DFT results

α-cristobalite SiO2(101) with 4.9 single silanols per nm², band of the Hf-O stretch of OH bonded to Hf (one mode per cell) at the reacting site before the step Hf-O-H* + Ti(OMe)4 → Hf-O-Ti(OMe)3* + MeOH (earlier: HfCl4 binds at O-H and loses Cl as HCl, then H2O replaces the grafted group's Cl with OH, releasing HCl (three times)), 1.6 nm² cell by GGA-PBEsol (remark: such values missed their lab check in r2SCAN+rVV10; less sure, as it couples to atoms that were held) => vibrational frequency in the harmonic approximation 700 cm-1